Simulation summary

[r2SCAN] Cd1 Hg2 Se1 Te2 (No. 44), (100) facet: γ_surf = 0.20 J/m2
[r²SCAN+rVV10] TiV2O4 (Cmmm), (010) surface: γ_surf = 1.47 J/m2
[r²SCAN+rVV10] dititanium carbide (No. 227), (100) facet: γ_surf = 2.29 J/m2
[r2SCAN] Ac2 Au1 O2 (No. 139), (103) facet: γ_surf = 0.64 J/m2
[r²SCAN+rVV10] calcium acid pyrophosphate (No. 15), (010) facet: γ_surf = 0.69 J/m2
[r2SCAN] Bi2 O5 Ti1 (No. 36), (310) facet: γ_surf = 0.63 J/m2
[r2SCAN] CaBe2Ge2-type SmNi2As2, (103) facet, non-spin-polarized: γ_surf = 1.08 J/m2
[r2SCAN] HfTiIr (Imma), (121) surface: γ_surf = 2.42 J/m2
[r²SCAN+rVV10] BaSeO4 (Pnma), (210) surface: γ_surf = 0.51 J/m2
[r²SCAN+rVV10] As1 Na1 Te2 (No. 5), (100) facet: γ_surf = 0.22 J/m2
[r²SCAN+rVV10] chalcopyrite ZnGeSb2, (116) facet: γ_surf = 0.70 J/m2
[r²SCAN+rVV10] Pb1 Se3 (No. 11), (101) facet: γ_surf = 0.24 J/m2
[r2SCAN] As1 Tl5 (No. 12), (20-1) facet: γ_surf = 0.27 J/m2
[r2SCAN] phosphorus pentoxide (No. 43), (110) facet: γ_surf = 0.94 J/m2
[r²SCAN+rVV10] chlorogermane (No. 36), (100) facet: γ_surf = 0.09 J/m2
[r²SCAN+rVV10] Cu3 Ga3 Se2 Te4 (No. 5), (610) facet: γ_surf = 0.54 J/m2